Calculations on H* on I-precovered, Ni/Si-terminated NiSi(111) (6.0 I/nm²) (periodic surface cell of 1.16 square nanometres) with rev-vdW-DF2 yield a d$_{min}$(H–Si), adsorbate H to surface Si of 1.49 angstrom.